First-principles data

When a substitutional carbon atom paired with interstitial hydrogen in diamond cubic Si (#227) (net spin 1 μB at charge 0 and 0 μB at charge -1) is calculated with HISS (remark: such values missed their lab check), the emission linewidth at 0 K for hole capture by the -1 charge state is 0.15 eV.
When Mn on Si's site in beta-Si3N4 (P63/m) (net spin 4 μB at charge -1 and 5 μB at charge -2) is calculated with DD-r²SCAN (remark: such values missed their lab check), the luminescence band width at 0 K for capture of an electron by the defect with charge -1 is 0.65 eV and the emission linewidth at 0 K for hole capture by the -2 charge state is 0.61 eV.
We ran DD-r²SCAN on W on Hf's site in monoclinic HfO2 (P21/c) (net spin 1 μB at charge +1 and 2 μB at charge 0) (remark: the host also self-traps holes; such values missed their lab check) and found that its emission linewidth at 0 K for hole capture by the 0 charge state is 0.54 eV.
We ran DD-r²SCAN on substitutional gold on the gallium site in hexagonal GaN (net spin 2 μB at charge 0 and 1 μB at charge -1) (remark: such values missed their lab check) and found that its luminescence band width at 0 K for capture of an electron by the defect with charge 0 is 0.32 eV and its emission linewidth at 0 K for hole capture by the -1 charge state is 0.31 eV.
We ran DFT-HSE06 on an arsenic vacancy in cubic GaAs (net spin 0 μB at charge +1 and 1 μB at charge 0) (remark: one charge is never the lowest (negative U); such values missed their lab check) and found that its emission linewidth at 0 K for hole capture by the 0 charge state is 0.13 eV.
When substitutional palladium on the silicon site in zinc-blende SiGe (an ordered alloy, net spin 0 μB at charge 0 and 1 μB at charge -1) is calculated with DD-r²SCAN (remark: the same atoms are lower as another defect; the spin is unsure; such values missed their lab check), the luminescence band width at 0 K for capture of an electron by the defect with charge 0 is 0.07 eV.
When interstitial carbon in beta-Ga₂O₃ (net spin 0 μB at charge +2 and 1 μB at charge +1) is calculated with DFT-r2SCAN (remark: one charge is never the lowest (negative U); the host also self-traps holes; such values missed their lab check), the emission linewidth at 0 K for hole capture by the +1 charge state is 0.61 eV.
We ran DFT-HSE06 on substitutional cobalt on the hafnium site in HfZrO₄ (#7) (net spin 5 μB at charge 0 and 4 μB at charge -1) (remark: the same atoms are lower as another defect; such values missed their lab check) and found that its luminescence band width at 0 K for capture of an electron by the defect with charge 0 is 0.52 eV.
When antisite zinc on the gallium sublattice paired with an oxygen vacancy in InGaZnO₄ (#10) (with its cations ordered, on the O site with 2 Ga + 2 Zn neighbours at a mean 1.99 Å, net spin 1 μB at charge 0 and 0 μB at charge -1) is calculated with HISS (remark: one charge is never the lowest (negative U); such values missed their lab check), the emission linewidth at 0 K for hole capture by the -1 charge state is 0.49 eV.
When substitutional tin on the silicon site paired with an oxygen vacancy in α-quartz SiO₂ (#154) (net spin 1 μB at charge -1 and 0 μB at charge -2) is calculated with DFT-r2SCAN (remark: the same atoms are lower as another defect; such values missed their lab check), the emission linewidth at 0 K for hole capture by the -2 charge state is 0.58 eV.
We ran DD-r²SCAN on Pd on Al's site in alpha-Al2O3 (R-3c) (net spin 1 μB at charge 0 and 2 μB at charge -1) (remark: such values missed their lab check) and found that its luminescence band width at 0 K for capture of an electron by the defect with charge 0 is 0.82 eV and its emission linewidth at 0 K for hole capture by the -1 charge state is 0.70 eV.
We ran HISS on a substitutional niobium atom in diamond-cubic Ge (#227) (net spin 1 μB at charge 0 and 2 μB at charge -1) (remark: such values missed their lab check) and found that its luminescence band width at 0 K for capture of an electron by the defect with charge 0 is 0.06 eV and its emission linewidth at 0 K for hole capture by the -1 charge state is 0.06 eV.
We ran DFT-HSE06 on substitutional platinum on the silicon site in 4H-SiC (on the hexagonal site of Si, net spin 0 μB at charge +2 and 1 μB at charge +1) (remark: such values missed their lab check) and found that its luminescence band width at 0 K for capture of an electron by the defect with charge +2 is 0.34 eV.
When substitutional zinc on the silicon site in sinoite (Si₂N₂O) (net spin 1 μB at charge -1 and 0 μB at charge -2) is calculated with DFT-r2SCAN (remark: such values missed their lab check), the luminescence band width at 0 K for capture of an electron by the defect with charge -1 is 0.53 eV and the emission linewidth at 0 K for hole capture by the -2 charge state is 0.48 eV.
When interstitial fluorine in monoclinic ZrO₂ (#14) (net spin 2 μB at charge +1 and 1 μB at charge 0, in a metastable form at charge +1) is calculated with HISS (remark: the same atoms are lower as another defect; such values missed their lab check), the luminescence band width at 0 K for capture of an electron by the defect with charge +1 is 0.60 eV.
When substitutional nickel on the aluminum site in wurtzite AlN (net spin 2 μB at charge +1 and 3 μB at charge 0) is calculated with DD-r²SCAN (remark: such values missed their lab check), the luminescence band width at 0 K for capture of an electron by the defect with charge +1 is 0.51 eV.
When substitutional nitrogen on the oxygen site in wurtzite ZnO (net spin 1 μB at charge 0 and 0 μB at charge -1) is calculated with DD-r²SCAN (remark: this level is far from its measurements; such values missed their lab check), the emission linewidth at 0 K for hole capture by the -1 charge state is 0.39 eV.